Simulation summary

G0W0@r2SCAN predicts that rhombohedral Ba2TiSnO6 in R-3m has a computed band gap by G0W0 to which the spectrum is moved of 4.31 eV and a computed band gap by G0W0 of 4.31 eV.

G0W0@r2SCAN gives BaSn4Ta4O15 in Cm (gap: G0W0, wavelength: 285, thickness: 500) a computed band gap by G0W0 to which the spectrum is moved of 3.81 eV and a computed band gap by G0W0 of 3.81 eV.